First-principles data

crystal, space group, system, theory, remark, result
CsCuCoS₂, No. 119, -, r²SCAN, -, net magnetic moment 0.6 μB/atom
Cu4ZnGe, P-1, -, GGA-PBEsol, -, density of states within about 0.4 eV of the Fermi level 0.274 states/eV per atom
Mn₃FeB₂C₂, No. 6, -, r²SCAN, -, longitudinal speed of sound in a polycrystal 7.246 km/s; transverse speed of sound in a polycrystal 4.353 km/s; elastic Debye temperature 699.5 K
(0001) MnFe₂Ni₂ surface, No. 166, film thickness 8.0 Å, r²SCAN, -, surface energy 2.4 J/m2
(10-10) La₂CrAl₃ surface, No. 194, film thickness 14.8 Å, r²SCAN+rVV10, -, density of states within about 0.2 eV of the Fermi level 0.564 states/eV per atom; spin polarisation near the Fermi level 13.30 %; largest spin moment on one atom 3.733 μB
La₂Rh₄InSn₃, No. 115, -, GGA-PBEsol, -, density of states within about 0.4 eV of the Fermi level 0.703 states/eV per atom
ScAg₅, No. 123, "point defect Cd_Ag (next to 10 Ag), 1/20 substitution", r²SCAN, -, substitution energy -0.3 eV
LiAg₂SbS₄, No. 82, "point defect Ag_Sb×, 32-atom supercell, elemental reference states", SevenNet-l3i5 (machine-learned potential), -, formation energy 3.3 eV
strontium dioxide, -, "film with its surfaces parallel to the (100) planes, roughly 10 angstroms thick", optB86b-vdW, -, ionization energy 4.2 eV
Y₄Sc₃InN₈, No. 44, "point defect Sr_Y (site 2 of 4), 1/8 substitution", HSE, doubtful, net spin moment of the cell 0.500 μB; largest spin moment on one atom 0.087 μB
(110) BaScAuS₃ surface, No. 63, film thickness 7.6 Å, GGA-PBEsol, -, calculated band gap 1.7 eV
(001) Ca₂Ni surface, No. 63, film thickness 7.9 Å, DFT-LDA, -, density of states within about 0.2 eV of the Fermi level 0.841 states/eV per atom
Ag₃ZnIn₃, No. 194, -, PET-OMAD-S (machine-learned potential), doubtful: the cell is unstable against strain in DFT, bulk modulus 69 GPa
RbLi2AcBi2, P-3m1, "(11-20) surface, 7.3 Å film", HSE03, -, electron affinity 2.8 eV
chalcopyrite zinc tin diarsenide, -, "point defect Cd_Zn, 1/8 substitution", AM05, doubtful: it includes the strain energy of another functional's geometry, substitution energy 0.1 eV
ZrTa2NbN4, P4mm, "Hf substituting for Zr, 1 in 4", MS-PBEl, doubtful: it includes the strain energy of another functional's geometry, substitution energy -0.1 eV
Li2BaCaP2, P-3m1, "neutral P vacancy, 54-atom cell", DD-r²SCANH, -, largest spin moment on one atom 0.070 μB
RaSr₃S₄, No. 65, "point defect Va_Ra×, simulation box of 32 atoms", r²SCAN0, -, calculated widest gap near the Fermi level 3.271 eV; calculated gap between filled and empty levels 0.713 eV; net spin moment of the cell 2 μB; largest spin moment on one atom 0.405 μB
KAuC₂, No. 123, "point defect Ag_Au, 1/8 substitution", mBEEF, -, calculated widest gap near the Fermi level 2.254 eV; calculated gap between filled and empty levels 2.254 eV
Pb7S3Se4, C2/m, "(110) surface, 8.3 Å film", TM, doubtful: it includes the strain energy of another functional's geometry, surface energy 0.5 J/m2
(11-20) Ag₃Cu surface, No. 187, film thickness 4.2 Å, HSEsol, -, density of states within about 0.2 eV of the Fermi level 0.239 states/eV per atom
Na₂TlFeO₄, No. 10, "point defect Hf_Tl, 1/4 substitution", r²SCAN, -, lattice constant a 5.533 Å; lattice constant b 3.203 Å; lattice constant c 5.701 Å; mean distance from the doped site to its 6 nearest neighbours 2.104 Å
SnSi₂O₆, No. 21, -, GGA-PBEsol, -, volume 16 Å³/atom
Pd₂Ag₇, No. 189, -, AM05, -, density of states within about 0.4 eV of the Fermi level 0.308 states/eV per atom